{"compound": "ZnO (P63mc) with V on 6.25% of the Zn sites (2.6×10²¹ cm⁻³)", "system": "periodic array of neutral dopants, at the undoped r2SCAN lattice, no spin-orbit coupling", "method": "TASK on r2SCAN geometries", "remark": "not checked against measurements; dopant states pin the Fermi level, so the carrier count is an estimate", "V character of the CBM [%]": 1.7, "minority-spin CBM minus majority-spin CBM [eV]": 0.096}